DFT results

Within DFT-r2SCAN, Ce substituting for La in LaRu4B4 (space group P42/n) (1 in 4) is found to have a ΔE<sub>sub</sub> of -0.2 eV.
Within DFT-HSE06, a substitutional Au impurity at the Mn site in CdMnBr<sub>4</sub> (space group R-3m, No. 166) (1 out of 4) (remark: doubtful: the moment doesn't fit the electron count, so bands are partly filled on this k-mesh) is found to have a computed max. energy gap near E<sub>F</sub> of 2.486 eV, a computed E<sub>gap</sub> (HOMO-LUMO) of 0.000 eV, a total magnetic moment per cell of 15 Bohr magnetons and a maximum site-projected spin moment of 4.578 Bohr magnetons.
A substitutional Ta impurity at the Pt site in PtN<sub>2</sub> (space group Pa-3, No. 205) (1 out of 8) was studied in DFT-PBEsol, where its total magnetic moment per cell equals 0.935 Bohr magnetons and its maximum site-projected spin moment equals 0.501 Bohr magnetons.
Within DFT-PBEsol, Ni<sub>6</sub>CuAgAl<sub>4</sub> (space group I4/mmm, No. 139) is found to have a formation energy from the elements of -0.4 eV atom⁻¹.
Within HSE06+D3(BJ), a substitutional P impurity at the Se site (site 3 of 4) in In<sub>8</sub>Te<sub>3</sub>Se<sub>4</sub>S (space group P3m1, No. 156) (1 out of 12) (remark: doubtful) is found to have a computed max. energy gap near E<sub>F</sub> of 0.557 eV and a total magnetic moment per cell of 1 Bohr magnetons.
RbScO<sub>2</sub> (space group I-42d, No. 122) was studied in DFT-PBEsol, where its computed E<sub>g</sub> equals 3.6 eV.
Within DFT-r2SCAN, MgRu<sub>2</sub>Al<sub>3</sub> (space group P4/mmm, No. 123) (remark: doubtful) is found to have a density of states within about 0.4 eV of the Fermi energy of 0.248 states/eV per atom.
Within LDA (VWN), Ru substituting for Rh in Rh2Cu2Zn3 (space group R-3m) (25% Ru) is found to have a density of states within about 0.4 eV of the Fermi energy of 0.618 states/eV per atom.
The (10-10) face of Ti<sub>3</sub>Ir<sub>2</sub>NiGa<sub>3</sub> (space group P-62m, No. 189) (t<sub>film</sub> = 12.3 Å) was studied in DFT-PBEsol, where its workfunction equals 4.4 eV.
Within DFT-PBEsol, BaSc<sub>4</sub>Al<sub>5</sub> (space group P4/mmm, No. 123) is found to have a bulk modulus of 63 GPa.
Within rVV10, MgSn<sub>3</sub>O<sub>4</sub> (space group C2/m, No. 12) is found to have a formation energy from the elements of -1.7 eV atom⁻¹.
Within PET-MAD-S 1.6 (machine-learned potential), the (110) face of NbRh (space group Pmma, No. 51) (t<sub>film</sub> = 7.8 Å) is found to have a γ<sub>surf</sub> of 2.7 J/m2.
In<sub>6</sub>N<sub>3</sub>PAs<sub>2</sub> (space group P3m1, No. 156) was studied in DFT-r2SCAN, where its lattice constant a equals 3.869 Å and its c equals 19.53 Å.
The (001) face of YbNiGa (space group Pnma, No. 62) (t<sub>film</sub> = 14.7 Å) was studied in SOGGA (remark: 4f levels left out), where its computed E<sub>g</sub> equals 0.0 eV.
NbMoSe<sub>4</sub> (space group C2/m, No. 12) was studied in HSE06+D3(BJ) (remark: doubtful: it includes the strain energy of another functional's geometry), where its formation energy from the elements equals -0.8 eV atom⁻¹.
Within r²SCAN-L, ZrVSb (space group I4/mmm) is found to have a computed E<sub>g</sub> of 0.0 eV.
A substitutional Sb impurity at the C site (site 1 of 3) in Cu<sub>2</sub>C<sub>3</sub>S<sub>3</sub> (space group P-1, No. 2) (1 out of 12) was studied in r²SCAN+SOC (remark: doubtful: it includes the strain energy of another functional's geometry), where its ΔE<sub>sub</sub> equals 3.0 eV.
Within WC, the (100) surface of CoPt2Cu4 (space group Immm) (6.7 Å film) is found to have a workfunction of 4.6 eV.
Within DFT (LDA), the (001) surface of ScAgSe2 (space group P212121) (19.6 Å film) is found to have a CBM depth below vacuum of 5.1 eV.
The (010) face of Pt<sub>7</sub>Cu<sub>5</sub> (space group C2/m, No. 12) (t<sub>film</sub> = 4.0 Å) was studied in DFT-HSE06, where its workfunction equals 4.8 eV.
Within DFT (LDA), Mg<sub>2</sub>Zn<sub>2</sub>SiGeO<sub>8</sub> (space group Cm, No. 8) (remark: doubtful: it includes the strain energy of another functional's geometry) is found to have a ΔH<sub>mix</sub> relative to MgZnSiO<sub>4</sub> (Cm) and MgZnGeO<sub>4</sub> (Cm) of 1.252 meV per atom.
Within DFT-HSE06, a neutral Ti vacancy in Ti<sub>3</sub>Cu<sub>4</sub>Si<sub>2</sub> (space group P-62m, No. 189) (27-atom host supercell, chemical potentials taken from the elemental phases) (remark: doubtful: it includes the strain energy of another functional's geometry) is found to have an E<sub>form</sub> of 3.1 eV.
MnCoAl<sub>2</sub> (space group Fm-3m, No. 225) was studied in PBEsol+DMFT, where its long-time d-shell moment in the paramagnet (maximum over sites) equals 2.133 Bohr magnetons and its largest instantaneous d-electron local moment equals 2.642 Bohr magnetons.
Within optB88-vdW, a substitutional Pt impurity at the Cd site in stannite Cu<sub>2</sub>CdSnTe<sub>4</sub> (1 out of 4) (remark: doubtful: it includes the strain energy of another functional's geometry) is found to have a ΔE<sub>sub</sub> of 1.3 eV.